aqueous conversion of [Sn(OH)4(H2O)2] and C10H16N2O8 into [Sn(C10H12N2O8)(H2O)2] with elimination of 4 H2O, ligand, in any protonation state: ethylenediaminetetraacetate by ωB97M-V/SMD//B3LYP-D4 with 12 explicit outer waters (remark: not checked against measurements, and ωB97M-V/SMD's mean absolute error on binding constants is 2.5 log units) -> decadic logarithm of Keq at 25 °C 16.1, standard Gibbs free energy of reaction at 25 °C -91.8 kJ/mol
aqueous reaction of [VO2(C3H4O4)(H2O)3]⁺ with C3H4O4 to form [VO(C3H3O4)(C3H4O4)(OH)]⁺ and 3 H2O, ligand, in any protonation state: malonate by r²SCAN-D4/SMD//B3LYP-D4 with 12 explicit outer waters (remark: not checked against measurements, and ωB97M-V/SMD's mean absolute error on binding constants is 2.5 log units; a species often fell apart among outer waters) -> decadic logarithm of Keq at 25 °C 3.3
conversion of [Ti(OH)4(H2O)2] to [Ti(NH3)(OH)4(H2O)] in water with uptake of NH3 and release of H2O by ωB97M-V/SMD//B3LYP-D4 with 12 explicit outer waters (remark: not checked against measurements, and ωB97M-V/SMD's mean absolute error on binding constants is 2.5 log units; a structure keeps a stray imaginary mode) -> decadic logarithm of Keq at 25 °C 4.8, standard Gibbs free energy of reaction at 25 °C -27.6 kJ/mol
reaction [Ge(C2O4)(OH)4]²⁻ + C2H2O4 ⇌ [Ge(C2O4)2(OH)2]²⁻ + 2 H2O in aqueous solution, ligand, in any protonation state: oxalate by PBE0-D3(BJ)/SMD//B3LYP-D4 with 12 explicit outer waters (remark: not checked against measurements, and ωB97M-V/SMD's mean absolute error on binding constants is 2.5 log units) -> decadic logarithm of Keq at 25 °C 12.2
exchange equilibrium [Ge(OH)6]^2- + C6H6O3 <=> [Ge(C6H5O3)(OH)5]^2- + H2O in aqueous medium, ligand, in any protonation state: maltolate by ωB97M-V/C-PCM//B3LYP-D4 with no outer waters (remark: not checked against measurements, and ωB97M-V/SMD's mean absolute error on binding constants is 9.3 log units) -> decadic logarithm of Keq at 25 °C 1.9
binding of HSO4⁻ to [Pt(OH)4(H2O)2] in water with uptake of one H⁺ to form [Pt(SO4)(OH)2(H2O)3] and H2O, ligand, in any protonation state: sulfate by ωB97M-V/SMD//B3LYP-D4 with 12 explicit outer waters plus a DLPNO-CCSD(T) correction found without them (remark: not checked against measurements, and ωB97M-V/SMD's mean absolute error on binding constants is 2.5 log units) -> decadic logarithm of Keq at 25 °C 5.0
aqueous equilibrium [MoO(OH)3(H2O)] + NO3⁻ + H⁺ ⇌ [MoO(NO3)(OH)2(H2O)2], ligand, in any protonation state: nitrate by LC-ωPBE-D3(BJ)/SMD//B3LYP-D4 with no outer waters and a literature proton hydration energy (remark: not checked against measurements, and ωB97M-V/SMD's mean absolute error on binding constants is 9.3 log units) -> decadic logarithm of Keq at 25 °C -0.1
conversion of [Mo(OH)4(H2O)2] to [Mo(C2H3O2)(OH)3(H2O)2] in water with uptake of C2H4O2 and release of H2O, ligand, in any protonation state: acetate by LC-ωPBE-D3(BJ)/SMD//B3LYP-D4 with no outer waters (remark: not checked against measurements, and ωB97M-V/SMD's mean absolute error on binding constants is 9.3 log units) -> decadic logarithm of Keq at 25 °C 5.7